crystal & space group & case & functional & remark & low-frequency dielectric constant & expt. \\
\hline
Ag1 As1 O4 Zn1 & I-4 & under biaxial strain of +1.5% in the (001) plane & DFT-r2SCAN & - & 8.2 & - \\
MgTiRhGa & F-43m & - & DFT-PBEsol & - & 39.9 & - \\
As2 Br1 Ca4 I1 & R-3m & - & DFT-r2SCAN & - & 12.2 & - \\
CsAuBr6 & R-3 & - & DFT-r2SCAN & doubtful & 8.3 & - \\
Ag2 Mg1 S4 Ti1 & I-4 & - & DFT-PBEsol & - & 11.0 & - \\
Be4 O1 S3 & P-43m & - & AM05 & - & 8.5 & - \\
F6 Pb1 Sr1 & R-3 & under +2.25% shear between [1-100] and [11-20] & DFT-PBEsol & doubtful: the cells may differ in a second way, such as a distortion that only some of them made, so their differences needn't come from the stated change & 5.3 & - \\
Hg1 Mo1 O4 & C2/c & +0.8% axial strain in the [100] direction & DFT-r2SCAN & - & 11.9 & - \\
CaMg3Se4 & Cm & -1.2% uniaxial strain along [010] & DFT-PBEsol & - & 7.4 & - \\
tetragonal KN3 & I4/mcm & - & DFT-r2SCAN & - & 5.2 & static permittivity = 6.9 \\
Al6 In1 N7 & R3m & +0.5% axial strain in the [0001] direction & DFT-r2SCAN & - & 8.7 & - \\
Cl6 Mg1 Rb1 Sb1 & P312 & - & DFT-PBEsol & - & 8.6 & - \\
epsilon-Bi2O3 & - & under biaxial strain of -1.5% in the (100) plane & DFT-PBEsol & - & 25.1 & unstrained Bi2O3 (P21/c): static permittivity = 18.2 (298 K, at 2 MHz) \\
Se1 Zn1 & - & - & r²SCAN+D3(BJ) & - & 9.3 & static permittivity = 9.1 (clamped) \\
Al1 In1 P2 & P-4m2 & (100) biaxial strain, ε∥ = +3%, ε⊥ = 0 & DFT-PBEsol & doubtful & 12.9 & - \\
ramsdellite TiO2 & Pnma & under biaxial strain of +2.4% in the (100) plane & DFT-r2SCAN & - & 102.6 & unstrained TiO2 (rutile, P42/mnm): static permittivity = 104 \\
antifluorite Li2O & - & +3% axial strain in the [001] direction & DFT-PBEsol & - & 7.9 & unstrained Li2O (Fm-3m): static permittivity = 6 (at 7-15 GHz, before irradiation, microwave cavity perturbation) \\
Be2 Hg1 Mg1 Se4 & I-4 & lattice parameters set to Be2CdHgSe4 values & DFT-r2SCAN & - & 10.8 & - \\
Ba1 Ca1 Cd1 P2 & Cmc2_1 & - & DFT-PBEsol & doubtful & 18.8 & - \\
Cs1 O4 Rb3 & C2 & - & DFT-r2SCAN & - & 6.8 & - \\
Ga2 Ge1 Mg1 O6 & R3 & lattice parameters set to MgGa2SnO6 values & r²SCAN+D3(BJ) & - & 15.3 & - \\
Hf1 O4 Zr1 & Pmn2_1 & +1.5% axial strain in the [100] direction & DFT-PBEsol & - & 27.3 & Hf0.5Zr0.5O2 (alloy, Pca21): static permittivity = 33.66 (at 100 kHz, 12 nm ALD ferroelectric film between TiN electrodes, annealed at 500 °C, from butterfly-shaped voltage sweep, capacitance-voltage) \\
S3 Sc2 & R-3 & - & DFT-r2SCAN & - & 18.8 & - \\
F3 Fr1 K2 & P-3m1 & - & DFT-PBEsol & - & 8.2 & - \\
delafossite CuGaO2 & - & 5 GPa & DFT-r2SCAN & - & 9.6 & - \\
Ag1 S2 Y1 & P3m1 & - & DFT-r2SCAN & - & 13.4 & - \\
Al2 Au2 S1 Se3 & P1 & - & DFT-PBEsol & doubtful & 14.7 & - \\
RaSnCl3F3 & P1 & - & DFT-r2SCAN & - & 6.7 & - \\
Al1 Ga2 N4 Sc1 & Amm2 & - & DFT-PBEsol & - & 11.0 & - \\
Cd3SnS4 & I-42m & - & DFT-PBEsol & - & 12.8 & - \\
Mg2 Si1 Te4 & I-42m & - & DFT-PBEsol & - & 9.2 & - \\
Mg1 O3 Si1 & R32 & - & DFT-PBEsol & - & 10.7 & Mg1 O3 Si1 (enstatite, Pbca): static permittivity = 8.23 (natural mineral) \\